HSE06 on r²SCAN geometries gives an O atom (bonded to 1 Ga and 2 Zn at 1.85 to 1.99 Å) in amorphous InGaZnO4 of low density (5.24 g/cm³) (defect-free, quenched sample 3) (remark: such values missed their lab check; a learned potential made the glass) an oxygen-17 quadrupolar coupling C_Q of 5.22 MHz.
B2GP-PLYP-D3(BJ)//ωB97X-D3(BJ) gives the dipolar dissociation (DD) channel e + PH2(SiH3) → H⁻ + [PH(SiH3)]⁺ + e (gas phase, rearranged cation) (remark: not checked against measurements) a minimum energy thermochemically required for the reaction at 0 K of 10.52 eV.
RPBE//rev-vdW-DF2 predicts that WOF2(ads) on W(110) (remark: the same calculation in rev-vdW-DF2 missed its lab check on binding energies) has a free energy of adsorption with harmonic vibrational contributions at 200 °C and 10 Pa of -2.22 eV, a free energy of adsorption with harmonic vibrational contributions at 300 °C and 10 Pa of -1.94 eV and a free energy of adsorption with harmonic vibrational contributions at 400 °C and 10 Pa of -1.66 eV.
optB88-vdW//r²SCAN+rVV10 gives the reaction [C2H5S]* + Hf(NMe2)4 → NMe2* + [C2H5S]Hf(NMe2)3 (Hf(NMe2)4 = tetrakis(dimethylamido)hafnium) at a full inhibitor layer of ethanethiol (bound by EtSH + OH* → C2H5S* + H2O; 3.3 per nm²), less one molecule per cell, on a-HfO2 with a surface OH coverage of 6.7 per nm² (supercell area of 1.19 nm²) (remark: not checked against measurements; an unconfirmed saddle; one patch of a glass that a learned potential made) a transition-state energy referenced to the reactants at infinite separation of -0.82 eV and an activation barrier from the adsorbed state of 0.67 eV.
r²SCAN+rVV10 gives single Cr atom on freestanding pristine monolayer 1T-TiS2 (where the adatom comes to rest) (remark: this method missed its lab check) an out-of-plane distance from the centre plane of the sheet of 2.32 angstrom.
DFT-HSE06 predicts that Zn on Si's site next to interstitial Fe in diamond cubic Si [Fd-3m] (charge -1, spin 3/2, about C3v symmetry, nucleus: Fe with 1 Zn at 2.46 Å and 9 Si at 2.46 to 2.81 Å, part of the defect and with the most spin) (remark: transition-metal guests' couplings missed their lab check; the orbital term is left out, and may be large) has a ⁵⁷Fe hyperfine coupling constant A_1 (principal values A_1, A_2, A_3 in order of increasing magnitude) of -7.04 MHz, a principal value of A(⁵⁷Fe) with the middle absolute value of -17.5 MHz, a ⁵⁷Fe HFC tensor eigenvalue of greatest magnitude of -17.5 MHz and a core polarisation contribution to the ⁵⁷Fe Fermi contact coupling of -30.4 MHz.
rev-vdW-DF2 gives the reaction CCCHCHCCO* → CCHCHCC* + CO* on Mo(111) (remark: this method missed its lab check; the saddle has no imaginary mode on a rigid slab) an activation barrier relative to the adsorbed reactant of 0.73 eV.
PBEsol ΔSCF on r²SCAN geometries gives a Be atom occupying a Ga lattice site (Be(Ga)) in GaN (gallium nitride) (charge -1, atom: N with 1 Be at 1.83 Å and 3 Ga at 1.93 Å, 1.8 Å from the defect) (remark: such values missed their lab check) a binding-energy shift of the N 1s photoemission peak from its position in the defect-free material of -0.79 eV.
ωB97X-D3(BJ) predicts that gaseous YCl3(NCMe)⁺ (doublet, cation of: (acetonitrile)trichloroyttrium) has a zero-point energy E_ZP of 1.367 eV.
DFT-PBEsol gives the band of the bend of H bonded to two Si (the lower in wavenumber of 2 such; one mode per cell) at the reacting site after the step H* + H* → H2(g) (with both atoms from the first of two neighbouring top atoms that aren't dimerised (SiH-H and SiH-H); each site atom also has an outer H) on H-covered Ge(001)-2×1, with its top layer of Si (simulation cell of 2.6 nm²) (remark: not checked against measurements; the product may have lower forms) an infrared intensity per cell for polarization perpendicular to the surface of 0.0 km/mol.
r²SCAN+rVV10 predicts that an antiparallel bilayer of GaSe in AbbA CbbC stacking (site order: bottom to top, uppercase = anion) (remark: not checked against measurements) has a VBM relative to the vacuum level above (at 0.14 of the way from Γ to K) of -5.724 eV, a contribution of layer 1 from the bottom to the valence band maximum of 50 %, a contribution of layer 2 from the bottom to the valence band maximum of 50 %, a conduction band minimum at Γ relative to the top vacuum level of -3.689 eV, a wavefunction weight on layer 1 from the bottom at the conduction band edge E_c of 50 % and a wavefunction weight on layer 2 from the bottom at the conduction band edge E_c of 50 %.
HSE06-D3(BJ)//r²SCAN+rVV10 predicts that the reaction O-H* + HfCp2Cl2 → O-Hf(C5H5)2Cl* + HCl (first ligand exchange) on α-cristobalite SiO2(101) surface with a single-silanol density of 4.9 nm⁻² (surface supercell of 1.63 nm²) (remark: r2SCAN+rVV10 missed its lab check on barriers) has an activation energy from the adsorbed state of 0.54 eV, an apparent barrier referenced to separated reactants of -0.48 eV, a reverse barrier from the adsorbed products of 0.43 eV and an overall energy barrier including desorption (largest rise from any state to a later one) of 0.63 eV.
DFT-r2SCAN predicts that a Si vacancy defect (Vac(Si)) in Mo3Si (trimolybdenum silicide) [Pm-3n] (remark: not checked against measurements; an unusually large prefactor, for which the harmonic approximation is untested) has an effective attempt frequency ν* from the Vineyard formula of 1700 THz.
scalar-relativistic MP2 predicts that the C–Ta pair (neutral atoms, isolated) (ΔE = E_pair − ΣE_atom, lowest electronic state identified) (remark: not checked against measurements) has a potential energy of interaction with the atoms 0.5 Å apart of 663.2 eV, a potential energy of interaction with the atoms 0.6 Å apart of 368.1 eV and a potential energy of interaction with the atoms 0.7 Å apart of 209.5 eV.
r²SCAN+rVV10 gives perovskite-type SrTiO3 in which barium replaces 4 of the strontium atoms in 8 formula units (one quasi-random cell, (110) film at +2% biaxial strain, space group Cc) (remark: not checked against measurements; for one orientation of the dopants) a calculated E_g of 2.63 eV.
HSE06 on r²SCAN+rVV10 geometries gives vacancy-compensated Zn-substituted B1-Al0.75Sc0.25N (dopant cation fraction 6.25%, 2.08% of N sites empty) (0 GPa, Al33Sc12Zn3N47 quasirandom supercell, single configuration) (remark: this method missed its lab check) a calculated E_g (counting any defect levels) of 1.72 eV.
DFT-r2SCAN gives a Ga atom (bonded to 4 O; 2.28 Å from the defect) at interstitial H (charge -1; as a hydroxyl; nearest metals Ga at 2.3 Å, In at 2.5 Å, Ga at 2.6 Å, In at 2.8 Å and Ga at 2.9 Å) in amorphous oxide with a metal composition of In:Ga:Zn = 1:2:1 (remark: not checked against measurements; a learned potential made the glass; it may ionize in a larger cell; metals trap two of the electrons, and in HSE06 such forms are almost never as stable as charge +1; includes a lasting rearrangement of the glass; without the cell's charged background, about 0.2 eV higher per unit of positive charge; with the core hole its sign may differ) an initial-state ΔBE(Ga 1s) vs. the Ga mean in the defect-free film of 0.19 eV and an initial-state Ga 1s core-level binding energy shift relative to the same atom in the defect-free structure of -0.03 eV.
r²SCAN+rVV10 predicts that wurtzite AlN with Sc on 27.1% of the cation sites ((0001) film at 0% biaxial strain, one quasi-random Al35Sc13N48 cell) has an effective coordination of Al atoms of 4.0, a mean bond length around Al of 1.903 angstrom, an effective coordination of Sc atoms of 4.0, a mean bond length around Sc of 2.071 angstrom, an effective coordination of N atoms of 3.8 and a mean bond length around N of 1.933 angstrom.
RPBE on r²SCAN+rVV10 geometries gives isolated Rh atom on defective free-standing ML 1H-MoSe2 (one V_Se, upper Se sublayer) (remark: not checked against measurements) a penetration barrier from above, relative to the landing site of 3.21 eV and a through-sheet diffusion barrier from below, starting at the landing site of 1.39 eV.
r²SCAN-D4//ωB97X-D3(BJ) gives the gas-phase dissociative electron attachment e⁻ + SiMe2(OSiMe3)2 → (CH3)2SiOSi(CH3)2OSi(CH3)3 + CH3⁻ (parent molecule: octamethyltrisiloxane) (remark: not checked against measurements) a minimum energy thermochemically required for the reaction at 0 K of 3.80 eV.
r²SCAN + harmonic transition-state theory gives O migration by the interstitial mechanism in Ti2AlC [P63/mmc] (in the fastest direction, within the (001) plane, under 1 bar of O2, as if the solution stayed dilute and no compound formed) (remark: not checked against measurements; one saddle of the network is mostly a move of host atoms, with an assumed prefactor; reaching this path from the most stable site may cost more; beyond the dilute limit, so only a formal value) a base-10 logarithm of the permeability in atoms per meter per second at 100 °C of 52.7, a base-10 logarithm of the permeability in atoms per meter per second at 400 °C of 37.2 and a base-10 logarithm of the permeability in atoms per meter per second at 800 °C of 30.1.
DFT-PBEsol predicts that Mg_5 on clean α-Al2O3(0001) (without surface reaction) (remark: the same calculation in r2SCAN+rVV10 missed its lab check) has an energy of the heaped or upright form less the flat-lying form of 0.42 eV.
transition-state theory on optB88-vdW//r²SCAN+rVV10 predicts that (cyclopentadienyl)tris(dimethylamido)hafnium adsorbed on O-terminated TiN(111) with 1 ML O on the sites of the next N layer and H on 1/3 of the O atoms (0.93 nm² slab cell, gas phase at 10 Pa) (remark: not checked against measurements; crowded by its periodic images) has a log10 θ_mol,eq (fractional, non-reactive) at 250 °C of -2.3.
PBE0-D3(BJ) gives the gas-phase reaction BiH2(OEt) → BiH + EtOH (remark: not checked against measurements; the products need a change of spin) a one-step activation enthalpy at 298 K of 142.7 kJ mol⁻¹ and a single-step entropy of activation, ΔS‡, at 298 K and 1 bar of 2 J/(mol K).
r²SCAN ΔSCF gives an N atom (bonded to 5 Ti at 2.06 to 2.13 Å; 2.2 Å into the electrode from the electrode's outer plane) in a stack of TiN(001)/amorphous HfO2/TiN(001) with an excess of 5.2 O atoms nm⁻² (remark: atoms' shifts narrowly missed their lab check; one small model of the interface; the stack has a lower, rebuilt form) a Fermi-level-referenced N 1s binding energy (calibrated with one measured line) of 396.73 eV and a N 1s binding energy shift relative to the average peak position in the electrode interior of -0.56 eV.
HSE06 on r²SCAN geometries gives 3C-SiC (F-43m) with Sb on 1.56% of the C sites (7.6×10²⁰ cm⁻³) (periodic array of neutral dopants, at the undoped r2SCAN lattice, no spin-orbit coupling) (remark: this method missed its lab check) an electron optical effective mass of 0.329 m₀ and an ω_p (unscreened) of 1.78 eV.
HSE06 on r²SCAN geometries predicts that an O atom (bonded to 1 Ga and 3 Zn; 3.66 Å from the defect) at an O vacancy holding two H (charge 0; as two H on metals; the missing O was bonded to 2 Ga and 1 Zn; nearest metals Ga at 1.8 Å, Zn at 2.0 Å, Zn at 2.5 Å, Zn at 2.6 Å and Zn at 3.5 Å) in amorphous Ga-Zn-O with Ga:Zn = 1:2 (remark: such values missed their lab check; a learned potential made the glass; includes a lasting rearrangement of the glass; the sign means little, as η is near 1) has an oxygen-17 quadrupolar coupling C_Q of -3.16 MHz.
DFT-r2SCAN gives an O vacancy holding two H in amorphous In-Ga-Zn oxide (In:Ga:Zn = 1:3:2) (8 sampled sites that can trap electrons, Fermi level at the conduction band minimum) (remark: a learned potential made the glass; not checked against measurements) a proportion of sites with a stable charge of +2 of 100 %.
DFT-r2SCAN predicts that a B atom occupying a P lattice site (B(P)) in cubic aluminum phosphide (remark: the spin is unsure) has an unpaired electron number in the q = -1 state of 1, an unpaired electron number in the q = -2 state of 0.0 and a μ_B in the PAW sphere at defect charge state q = -1 of 0.23 μB.
LAK on r²SCAN geometries predicts that 3C-SiC:Al (F-43m, [Al] = 3.0×10²¹ cm⁻³, 6.25% of Si sites) (periodic neutral impurities, r2SCAN lattice of the undoped host, spin-orbit coupling neglected) (remark: the same calculation in HSE06 missed its lab check) has a hole effective mass from the plasma frequency of 0.789 m₀ and an ω_p (unscreened) of 2.30 eV.
binary-encounter-Bethe (BEB) theory on Hartree-Fock orbitals with an ωB97M-V threshold predicts that gaseous HfCpCl2 (name: dichloro(cyclopentadienyl)hafnium) (remark: not checked against measurements; Hartree-Fock's electronic state may differ from DFT's) has a peak electron-impact total ionization cross section (TICS) of 20.6 Å² and an electron energy at the peak of the ionisation cross section of 71 eV.
r²SCAN+rVV10//rev-vdW-DF2 predicts that the reaction CH3CCH* → CH2CCH* + H* on Al/Ir-terminated IrAl(110) (remark: the same calculation in rev-vdW-DF2 missed its lab check) has an activation barrier relative to the adsorbed reactant of 1.03 eV and an E_TS relative to the gas-phase reactant of -2.00 eV.